First-principles data

[CCSD(T)//ωB97X-D3(BJ)] gas-phase dissociative ionization e⁻ + InCl2(SMe) → InCl2⁺ + SMe + 2 e⁻ (remark: not checked against measurements): 0 K thermochemical threshold energy = 10.95 eV
[r2SCAN] wurtzite AlN alloyed with Y at 41.7% of the cation sites, no applied stress, one SQS realization with cell contents Al28Y20N48 (remark: not checked against measurements): unit-cell parameter a = 3.419 Å, cell parameter c = 5.220 Å
[scalar-relativistic Hartree-Fock] isolated system of one neutral lithium atom and one neutral strontium atom, lowest state found, referenced to the free atoms (remark: not checked against measurements): pair potential V(r) at r = 1.4 Å = 10.40 eV, pair potential V(r) at r = 1.5 Å = 7.895 eV, pair potential V(r) at r = 1.6 Å = 6.149 eV, pair potential V(r) at r = 1.8 Å = 3.982 eV, pair potential V(r) at r = 2 Å = 2.725 eV, pair potential V(r) at r = 2.2 Å = 1.884 eV
[r²SCAN+rVV10//rev-vdW-DF2] dissociation of cyclo[CH2CH2CH2CH2CH2]* into cyclo[CH2CH2CH2CH2CH]* and H* on Si-terminated C54-TiSi2(111) (remark: not checked against measurements): ΔE_rxn (species adsorbed separately) = 0.01 eV
[r²SCAN on HSE06 geometries] alpha-Al2O3 [R-3c], Mg on Al's site next to interstitial H, charge +1, spin 1/2, about C1 symmetry, nucleus: Al with 6 O at 1.85 to 1.95 Å, 1.92 Å from the atom with the most spin (remark: this charge is never the stable one; the isotropic part lacks core polarization): ²⁷Al Fermi contact coupling A_iso = -16.1 MHz, b(²⁷Al) = (A∥ − A_iso)/2 = 0.83 MHz
[ωB97M-V//ωB97X-D3(BJ)] gas-phase DEA reaction CF3CH=CHCF3 + e⁻ → CF3CHCHCF2 + F⁻, parent molecule: (E)-1,1,1,4,4,4-hexafluoro-2-butene (remark: not checked against measurements): 0 K thermochemical threshold energy = 1.46 eV
[RPBE on r²SCAN geometries] TiTaN2 [#141], nickel diffusion via vacancies, ordered alloy, substitutional on the N site, paired with a N vacancy (remark: the same calculation in r2SCAN missed its lab check; diffusion in real samples may be far faster): activation energy for diffusion including the vacancy formation energy relative to N2 = 3.64 eV
[PBEsol] polar orthorhombic (Pca2_1) Hf0.5Zr0.5O2, La on 12.5% of cation sites, Ti on 6.25% of cation sites, compensating O vacancies on 3.12% of O sites, all stresses relaxed to zero, one SQS model Hf13Zr13La4Ti2O62, homogeneous (not domain-wall) switching with polar and spacer layers swapped (remark: not checked against measurements): ferroelectric switching barrier = 38.9 meV per formula unit, relative energy of the reversed state (initial state = 0, dopants not redistributed) = 35.8 meV per formula unit, half of the polarisation reversal 2P_s along the c-axis = 40.0 μC/cm²
[PBEsol] barium-doped ZrO2 in the polar Pca2_1 phase, Ba on 3.12% of cation sites with compensating V_O on 1.56% of O sites, (111) film, -2% epitaxial strain, one Zr31BaO63 SQS supercell (remark: not checked against measurements): unit-cell parameter a = 5.231 Å, cell length b = 5.017 Å, cell parameter c = 5.060 Å
[ωB97X-D3(BJ)] addition MoOF4(g) + HI(g) → Mo(OH)F4I(g): Hirshfeld charge of the molybdenum atom in the product = 1.00 e
[r²SCAN with HSE06 band edges] tantalum(V) nitride [#63], titanium substituting for tantalum (TiTa), site 4c, CN = 6 (N), d_mean = 2.08 Å, Δμ(Ti) = -3.09 eV, Δμ(Ta) = -1.68 eV vs. elemental references (remark: the defect may not keep this charge in a larger cell; not checked against measurements): formation energy (charge -2, Fermi level at VBM) = 5.60 eV
[r2SCAN] W3Ni2N [#213], r2SCAN-optimized geometry: average Fermi velocity = 1.90 ×10⁵ m/s
[rev-vdW-DF2//r²SCAN+rVV10] bare TiN(100), reaction Si2Cl6 → SiCl3* + SiCl3* (dissociative adsorption; SiCl3 = trichlorosilyl), 1.16 nm² cell (remark: not checked against measurements): adsorption energy before reaction (negative if bound) = -2.83 eV, overall reaction energy, from the separated reactants to the product = -2.71 eV, best-site reaction energy, separated reactants to product (best of the sites found) = -3.10 eV
[optB88-vdW//rev-vdW-DF2] HN(CH3)2 adsorbed on Al/Rh-terminated RhAl(110) (remark: the same calculation in rev-vdW-DF2 missed its lab check): surface binding energy of the adsorbate, Eb (negative if bound) = -1.18 eV, formation energy relative to CH4(g), NH3(g) and H2(g) = 0.70 eV
[rev-vdW-DF2//r²SCAN+rVV10] amorphous SiO2 with 4.1×10¹⁴ OH/cm², reaction O-H* + (O)2AlMe* → (O)3Al* + CH4 (later ligand exchange; following O-H* + AlMe3 → O-AlMe2* + CH4 and then O-H* + O-AlMe2* → (O)2AlMe* + CH4; the grafted Al is bonded to two O and one OH of the surface), periodic surface cell, 1.45 nm² (remark: not checked against measurements; one patch of a glass that a learned potential made): reaction energy ΔEr to the isolated products = 0.04 eV
[HSE06 on r²SCAN geometries] GaN (P63mc) with Ge on 2.78% of the N sites (1.2×10²¹ cm⁻³), periodic array of neutral dopants, at the undoped r2SCAN lattice, no spin-orbit coupling (remark: not checked against measurements): computed mean energy of the second-lowest majority-spin impurity band in the gap (above the valence band edge) = 1.10 eV, computed bottom of the second-lowest majority-spin impurity band in the gap (above the valence band edge) = 0.94 eV, computed top of the second-lowest majority-spin impurity band in the gap (above the valence band edge) = 1.31 eV, filling of the second-lowest majority-spin impurity band in the gap = 100 %, share on Ge of the second-lowest majority-spin impurity band in the gap = 30 %, percentage of the second-lowest-energy majority-spin dopant-induced gap band residing on atoms next to germanium = 24 %
[PBEsol] Ru at the coincidence interface of Ir(111) with O-terminated α-quartz SiO2(0001), one solute atom per 0.83 nm², matched at 13:4 surface cells, rotated by 13.9°, SiO2 strained by -0.4% and -0.4% (remark: the same calculation in r2SCAN missed its lab check; an idealized interface, with no sites tried inside the SiO2; the partner has distorted; the fracture surfaces are metastable; the bare oxygen-rich face may have a lower form): effect of solute on work of separation, per solute atom, Rice-Wang (positive = cohesion-enhancing, negative = embrittling), Ir-side fracture surface carrying the solute = 0.26 eV
[r2SCAN] hexagonal gallium nitride, beryllium–hydrogen complex (Be(Ga)–H(i)), charge 0, C3v symmetry, atom: the defect's H, with 1 N as neighbours: Einstein frequency along the stiffest axis (all other atoms fixed) = 3450 1/cm, middle principal Einstein frequency of the atom with the rest of the lattice held fixed = 701 1/cm, single-atom vibrational frequency in the softest direction with all other atoms frozen = 700 1/cm
[r²SCAN+rVV10] Si(110), with one H on each top Si atom, after replacing 7.2 H per nm² by Cl, removal of one surface atom as SiCl(g), 1.25 nm² cell (remark: not checked against measurements; an upper bound): ΔE_removal at the most favorable site found, with any ligands drawn from the surface = 5.23 eV
[optB88-vdW//r²SCAN+rVV10] clean (110) facet of W, reaction MoCp2H2 → C10H11Mo* + H* (by C-H scission; MoCp2H2 = bis(cyclopentadienyl)dihydridomolybdenum) at a full inhibitor layer of bis(dimethylamino)dimethylsilane (bound by SiMe2(NMe2)2 → SiC4H12N* + C2H6N*; 1.3 per nm²), simulation cell cross-section 1.48 nm² (remark: not checked against measurements; other bonds change too; the inhibitors move aside, over an unknown barrier): reaction energy from the separated reactants to the adsorbed products = -0.39 eV
[PBEsol ΔSCF on r²SCAN+rVV10 geometries] clean NiAl(110), surface Al atom (bonded to 6 Ni and 4 Al, and to I of the adsorbate; 0.1 Å above the adsorbate-free surface's top heavy atom; one of 2 alike) beside intact adsorbed TiI4, surface concentration Γ = 1.08 nm⁻² (remark: its lab check passed, but had no case like this; at best metastable, as a reacted form is lower): aluminum 2p3/2 core-electron binding energy shift (ΔCEBE) from the same level in the substrate = 0.29 eV
[r2SCAN] amorphous indium-gallium oxide (1:1 In:Ga), Ga atom (bonded to 5 O; to 4 O without the defect; 3.79 Å from the defect) at an O vacancy holding one H (charge -1; as H on metal; the missing O was bonded to 1 In and 2 Ga; nearest metals In at 1.5 Å, Ga at 1.7 Å, Ga at 2.7 Å, Ga at 3.5 Å and In at 3.7 Å) (remark: not checked against measurements; a learned potential made the glass; metals trap two of the electrons, and in HSE06 such forms are almost never as stable as charge +1; without the cell's charged background, about 0.2 eV higher per unit of positive charge; with the core hole its sign may differ): initial-state Ga 1s core-level binding energy shift relative to the Ga average in the defect-free film = -0.17 eV, ΔEB(Ga 1s, initial state) with respect to the same site in the defect-free cell = -0.18 eV
[r²SCAN+SOC + Boltzmann transport with a constant mean free path] hafnium tin carbide MAX phase, r2SCAN-optimized geometry (remark: not checked against measurements): transverse orbital magnetoresistance Δρ/ρ at Bλ = 100 T nm (averaged over three axes) = 1.6 %, transverse orbital magnetoresistance Δρ/ρ at Bλ = 1000 T nm (averaged over three axes) = 46 %, relative resistivity change from orbital motion in a longitudinal magnetic field, averaged over three axes at Bℓ = 100 T nm = 0.23 %, relative resistivity change from orbital motion in a longitudinal magnetic field, averaged over three axes at Bℓ = 1000 T nm = 5.5 %
[PBEsol] Si-doped polar orthorhombic Hf0.5Zr0.5O2 (Pca2₁) with Si on 6.25% of cation sites, film orientation (111), biaxial strain -2%, alloy model: one Hf15Zr15Si2O64 SQS, domain state: single, tensor axes: 1 = long axis, 3 = P direction from the fluorite reference (remark: not checked against measurements): 33 component of the piezoelectric stress tensor e = -2.28 C/m2, 31 component of the piezoelectric stress tensor e = -1.83 C/m2, 32 component of the piezoelectric stress tensor e = -2.01 C/m2, 15 component of the piezoelectric stress tensor e = -0.31 C/m2, 24 component of the piezoelectric stress tensor e = 1.06 C/m2